First-principles data

| formula | functional | remark | result |
|---|---|---|---|
| crystalline Cr$_{3}$Pt/a-Al$_{2}$O$_{3}$, with 4.5 interfacial O atoms per nm² | r2SCAN | a learned potential made the glass | work function of the separated electrode 5.051 eV; unrelaxed work of adhesion 1.849 J m⁻² |
| Ni$_{3}$Ti/a-ZrO$_{2}$ | r2SCAN | a learned potential made the glass | work function of the separated electrode 4.015 eV; unrelaxed work of adhesion 2.937 J m⁻² |
| crystalline NbZrN$_{2}$/a-Al$_{2}$O$_{3}$, with 2 interfacial O atoms per nm² | r2SCAN | a learned potential made the glass | work function of the separated electrode 4.757 eV; unrelaxed work of adhesion 3.598 J m⁻² |
| largely disordered Ba/a-HfSiO$_{4}$, with 7 interfacial O atoms per nm² | r2SCAN | a learned potential made the glass | work function of the separated electrode 2.456 eV |
| crystalline Ir$_{3}$Rh/a-Al$_{2}$O$_{3}$, with 4.5 interfacial O atoms per nm² | r2SCAN | a learned potential made the glass | work function of the separated electrode 6.112 eV; unrelaxed work of adhesion 1.552 J m⁻² |
| Ga$_{3}$Hf/a-HfSiO$_{4}$ | r2SCAN | a learned potential made the glass | work function of the separated electrode 4.250 eV; unrelaxed work of adhesion 0.523 J m⁻² |
| crystalline AuPt/a-Al$_{2}$O$_{3}$, with 2 interfacial O atoms per nm² | r2SCAN | a learned potential made the glass | work function of the separated electrode 5.934 eV; unrelaxed work of adhesion 0.986 J m⁻² |
| crystalline TiN on amorphous HfO2 | r2SCAN | a learned potential made the glass | work function of the separated electrode 2.644 eV; unrelaxed work of adhesion 1.686 J m⁻² |
| crystalline Hf$_{3}$Pb/a-ZrO$_{2}$ | r2SCAN | a learned potential made the glass | work function of the separated electrode 3.830 eV; unrelaxed work of adhesion 4.059 J m⁻² |
| crystalline Pd$_{3}$Pt/a-Al$_{2}$O$_{3}$, with 7 interfacial O atoms per nm² | r2SCAN | a learned potential made the glass | work function of the separated electrode 6.216 eV; unrelaxed work of adhesion 1.634 J m⁻² |
| largely disordered SrZr/a-Al$_{2}$O$_{3}$ | r2SCAN | a learned potential made the glass | work function of the separated electrode 2.635 eV; unrelaxed work of adhesion 3.328 J m⁻² |
| Be$_{3}$Mg/a-HfO$_{2}$ | r2SCAN | a learned potential made the glass | work function of the separated electrode 3.676 eV; unrelaxed work of adhesion 2.702 J m⁻² |
| Re$_{3}$Ta/a-ZrO$_{2}$ | r2SCAN | a learned potential made the glass | work function of the separated electrode 4.277 eV; unrelaxed work of adhesion 3.434 J m⁻² |
| CrTc on amorphous ZrO2 | r2SCAN | a learned potential made the glass | work function of the separated electrode 4.201 eV; unrelaxed work of adhesion 2.792 J m⁻² |
| Y on amorphous ZrO2 | r2SCAN | a learned potential made the glass | work function of the separated electrode 3.136 eV |
| crystalline Pt3Al on amorphous ZrO2 with 2 O/nm² between them | r2SCAN | a learned potential made the glass | work function of the separated electrode 5.598 eV; unrelaxed work of adhesion 2.531 J m⁻² |
| Sb3Hf on amorphous HfO2 | r2SCAN | a learned potential made the glass | work function of the separated electrode 4.215 eV; unrelaxed work of adhesion 1.074 J m⁻² |
| crystalline Nb3TiC4 on amorphous ZrO2 with 7 O/nm² between them | r2SCAN | a learned potential made the glass | work function of the separated electrode 5.585 eV |
| Cd$_{3}$Be/a-HfO$_{2}$ | r2SCAN | a learned potential made the glass | work function of the separated electrode 3.995 eV; unrelaxed work of adhesion 1.174 J m⁻² |
| SrV on amorphous HfO2 | r2SCAN | a learned potential made the glass | work function of the separated electrode 2.694 eV; unrelaxed work of adhesion 2.575 J m⁻² |
| largely disordered Ba3Ru on amorphous HfO2 | r2SCAN | a learned potential made the glass | work function of the separated electrode 2.400 eV; unrelaxed work of adhesion 2.803 J m⁻² |
| largely disordered Pd$_{3}$Ba/a-HfO$_{2}$ | r2SCAN | a learned potential made the glass | work function of the separated electrode 2.704 eV; unrelaxed work of adhesion 2.119 J m⁻² |
| crystalline Ni$_{3}$W/a-ZrO$_{2}$ | r2SCAN | a learned potential made the glass | work function of the separated electrode 4.834 eV; unrelaxed work of adhesion 2.468 J m⁻² |
| crystalline Ti3AlN4 on amorphous ZrO2 with 7 O/nm² between them | r2SCAN | a learned potential made the glass | work function of the separated electrode 6.126 eV |